Q: What does r2SCAN+rVV10 give for tetragonal KCu₄Se₃ in P4/mmm (remark: doubtful: it includes the strain energy of another functional's geometry)?
A: The heat of formation is -0.45 eV per atom.

Q: What does PBE+rVV10L give for rhombohedral Sc₃In₂N₅ in R3̄m (remark: doubtful: it includes the strain energy of another functional's geometry)?
A: The heat of formation is -1.09 eV per atom.

Q: What does PBE+U give for HoInV2O8 in P4/nnc?
A: The heat of formation is -2.60 eV per atom.

Task: estimate the LDA result for monoclinic Ag₃In₃Sn₂ in Pm.
Answer: heat of formation 0.03 eV per atom

Task: estimate the rev-vdW-DF2 result for trigonal GeBi₂Sb₂S₇ in P3m1.
Answer: heat of formation -0.40 eV per atom

Q: What does SevenNet-l3i5 (machine-learned potential) give for orthorhombic Sb₂Ga₂P₃Cl₃ in Pmm2?
A: The heat of formation is -0.23 eV per atom.

Q: What does LDA give for monoclinic GeBiSbTe₄ in P2?
A: The heat of formation is -0.03 eV per atom.

Task: estimate the LDA result for trigonal HgCdSTe in P3m1.
Answer: heat of formation -0.29 eV per atom

Task: estimate the r²SCAN result for rhombohedral AuInCl₄ in R3̄m (remark: doubtful: it includes the strain energy of another functional's geometry).
Answer: heat of formation -0.58 eV per atom

Q: What does LDA give for orthorhombic NiCuO₄ in Amm2?
A: The heat of formation is -0.66 eV per atom.

Q: What does SevenNet-0 (machine-learned potential) give for HfZrCu6B in P4mm?
A: The heat of formation is -0.07 eV per atom.

Q: What does PBE give for tetragonal TaVO₅ in I4mm (remark: doubtful: it includes the strain energy of another functional's geometry)?
A: The heat of formation is -2.50 eV per atom.